{"formula": "Sc₄As₃Te", "sg": "Cmmm", "case": "anion: As", "xc": "r²SCAN", "reaction energy for hydrolysis to AsH₃ [eV per H₂O]": -1.40}